With r2SCAN+rVV10, we obtain for the reaction Cu(CH3)* + Cl* + CH4(g) → Cu(CH3)2* + HCl(g) at a top Cu atom (originally bonded to 4 Cl) on CuCl2(001) (1.67 nm² cell) (remark: not checked against measurements; a lower magnetic state may exist; a state may be metastable; an electron also moves, which the equation doesn't show; its electronic state is in doubt) a ΔE of ligand uptake of 1.46 eV.